Computed values

amorphous InGaZnO4 with 6.9 OH per nm², band of the Al-O stretch of OH bonded to Al and In (2 modes per cell) at the reacting site before the step O-H* + O-AlMe2* → (O)2AlMe* + CH4 (earlier: AlMe3 monomer binds at O-H and loses Me as CH4), 1.2 nm² cell
functional: PBEsol
remark: not checked against measurements; one small patch, and a learned potential made the glass
infrared intensity I_⊥ (per cell, field perpendicular to the surface plane): 11 km/mol

reaction Rh(C2H4)2(acac)* → Rh(CH3C(O)CHC(CH2)O)(C2H4)2* + H* on Rh(111) precovered with 10.2 Si per nm², 1.57 nm² cell, acac: acetylacetonate
functional: rev-vdW-DF2
remark: this method missed its lab check on clean surfaces' barriers; the surface itself rearranges
E_TS relative to the gas-phase reactant: -2.58 eV

β-trisilicon tetranitride, complex formed by P on the Si site and Mg on the Si site, charge +1, spin 1, about C1 symmetry, nucleus: P with 4 N at 1.57 to 1.69 Å, part of the defect, 3.58 Å from the atom with the most spin
functional: HSE06
remark: the isotropic part lacks core polarization
³¹P HFC A_xx (principal value of smallest magnitude): -1.76 MHz
³¹P hyperfine parameter A_yy (principal value of intermediate magnitude): -3.10 MHz
strongest principal phosphorus-31 hyperfine coupling: -3.26 MHz

the reaction MoH2Cp2* → MoHCp2* + H* on Mo(321)
functional: harmonic transition-state theory on optB88-vdW//rev-vdW-DF2
remark: the same calculation in rev-vdW-DF2 missed its lab check on barriers; an adsorbate's ring lies on the surface, and has nearly left its metal; the barrier may be too low, as DFT didn't follow the whole path; it probably has a faster way to split
200 °C forward rate constant, log10(k/s⁻¹): 11.9
300 °C forward rate constant, log10(k/s⁻¹): 12.1
400 °C forward rate constant, log10(k/s⁻¹): 12.2
common logarithm of the rate constant of the back reaction in s⁻¹ per site, at 300 °C and unit coverages: 2.8

aqueous conversion of [Fe(C2H8N2)(OH)(H2O)3]⁺ (distorted octahedral, quintet, ligand bound by 2 amine N) to [Fe(C2H8N2)(OH)(H2O)]⁺ (tetrahedral, quintet, ligand bound by 2 amine N), balanced by liquid water; ligand, in any protonation state: ethylenediamine
functional: ωB97M-V/SMD//B3LYP-D4 with no outer waters
remark: not checked against measurements
ΔG⦵ at 25 °C: 7.4 kJ mol⁻¹

hafnium zirconate (Pc), complex formed by W on the Hf site and Si on the Hf site, polar orthorhombic phase, Hf and Zr in alternate (001) planes, charge -1, spin 3/2, about C1 symmetry, nucleus: W with 6 O at 2.06 to 2.18 Å, part of the defect and with the most spin
functional: PBEsol on HSE06 geometries
spin-up minus spin-down electron count in the atom's Voronoi cell: 1.979 electrons

NH3/RuAl(110), Al/Ru-terminated surface, cell cross-section 1.01 nm^2
functional: RPBE//rev-vdW-DF2
remark: not checked against measurements
mean energy of adsorption per adsorbed species at 7.9 nm⁻² (more negative = stronger binding, zero = unbound): -0.01 eV

reactant complex of the gas-phase protolysis Ru(Me-amd)2(CO)2 + CH3CH(CH3)OH → Ru(CH3CH(CH3)O)(Me-amd)(CO)2 + HMe-amd, singlet; HMe-amd: N,N'-dimethylacetamidine, Me-amd: N,N'-dimethylacetamidinate
functional: PW6B95-D3(BJ)//ωB97X-D3(BJ)
remark: not checked against measurements
ΔH(298 K) relative to separated reactants: -29.2 kJ mol⁻¹